Hf2GeSiTe2 (Pccm); r²SCAN; shear modulus μ: 34 GPa; E: 80 GPa
MgBeTe2 (I-42d); G0W0 with spin-orbit coupling; theoretical band gap Eg: 3.27 eV
Gd2CoIrB4 (P21/m), temperature: 300; Boltzmann equation in r2SCAN+rVV10 (remark: without scattering by spins); mean phonon thermal conductivity κph at 300 K calculated using r2SCAN with van der Waals corrections: 17.2 W/mK; lattice thermal conductivity along the least conductive direction at 300 K (BTE, r2SCAN): 14.56 W/mK; max/min LTC anisotropy at 300 K (DFT-r2SCAN + BTE): 1.34
Pb4Lu2O7 (Aem2), no spin; r²SCAN; volume: 19.2 A^3/atom
Li2BaTb2Sc2Te6 (R-3m); r²SCAN; width of the energy window where the principal components of Re ε differ in sign: 0.57 eV; chroma: 26; L* colour parameter: 45; a* value: 25; b* value: -6; lowest plasma energy Ep over electric-field directions: 0.79 eV
ZnGeO3 (P1); HSE; theoretical band gap Eg: 3.64 eV
ScCuGe (P-62m); r²SCAN; ΔEf: -0.71 eV atom⁻¹
NdZn2Si2 (I4/mmm); linear response in r2SCAN; λ: 0.49
Zn2AlO2N (Cmc21); r²SCAN; volume: 11.3 A^3/atom
bixbyite scandium oxide, (111) slab; r²SCAN; γ_surf: 1.14 J/m2
InPb2Bi (P-6m2); r2SCAN+rVV10; density ρ: 10.41 g cm⁻³; E_compound − E_competing phases: 87 meV atom⁻¹; cohesive energy: 2.78 eV atom⁻¹; density of states at the Fermi level: 0.53 per eV per atom
LiMgIn3As4 (P-4m2); r2SCAN+rVV10; volume: 25.3 A^3/atom
TaV2P6 (C2/m); r2SCAN, with independent particles; extinction coefficient κ of the film at a wavelength of 365 nm: 2.41; optical constant n of the film at a wavelength of 365 nm: 4.19
Pd5P8S2 (P21/c), temperature: 300; Boltzmann equation in r2SCAN+rVV10; r2SCAN BTE lattice thermal conductivity at 300 K, averaged over x, y and z: 21.38 W/mK; lattice thermal conductivity along the least conductive direction at 300 K (BTE, r2SCAN): 4.17 W/mK; max/min LTC anisotropy at 300 K (DFT-r2SCAN + BTE): 7.58; average frequency-normalised phonon linewidth at 300 K (Boltzmann transport, r2SCAN): 0.42 %; relative coherence contribution to the lattice thermal conductivity at 300 K (BTE, r2SCAN): 0.71 %
InGa2P3 (P3m1); r2SCAN+rVV10; B0: 81 GPa
Ag2Ga2Te3Se (C2); r2SCAN+rVV10; maximum directional lattice thermal conductivity at 300 K from the Boltzmann transport equation with r2SCAN: 1.11 W/mK
Ti4ON4 (I4/mmm); r²SCAN; shear modulus μ: 146 GPa; E: 368 GPa
Sn6SiO8 (F-43m); Meep, on r2SCAN with the gap of HSE06; WGP ER (λ = 248 nm): 38.4 dB; wire-grid transmittance T at λ = 248 nm: 44 %
ZnV2O6 (zinc metavanadate) (C2/m), temperature: 300; Boltzmann equation in PET-MAD, on a structure that the potential relaxed and DFT didn't; mean relative phonon linewidth at 300 K (BTE, machine-learning potential): 12.80 %
Au5Sn (R32), (01-12) slab; r²SCAN; γ_surf: 0.64 J/m2
AgCuCo2O4 (R-3m); r2SCAN+U; volume: 10.4 A^3/atom
MgZr2SnSe6 (R3), start: r²SCAN, carriers: electrons; G0W0@r2SCAN; G0W0 electron effective mass along the lightest direction: 1.03 mₑ; maximum eigenvalue of the G0W0 electron effective mass tensor: 1.60 mₑ; assured conduction-band density of states effective mass in the G0W0 approximation: 3.15 mₑ; G₀W₀ conduction-band complexity factor: 4.4; assured n-type complexity factor calculated with G0W0: 4.4
Sc2Si3 (Fdd2), (010) slab; r²SCAN; electron work function: 3.62 eV
La16As2O16Te3Se2 (Immm); r2SCAN+rVV10; volume: 21.9 A^3/atom